First-principles data

## amorphous SiO2 bearing 1.4 free OH groups per nm², reaction Si* + NbCl5(g) → [1 Nb in Si's place, with 1 Cl adsorbed]* + SiCl4(g) at a top Si atom (originally bonded to 4 O), 1.45 nm² supercell
rev-vdW-DF2//r2SCAN+rVV10 results
remark: not checked against measurements; a state may be metastable; one patch of a glass that a learned potential made; the site is in a strained three-membered ring; the surface is metastable, as it has a lower form
reaction energy of the conversion: 0.01 eV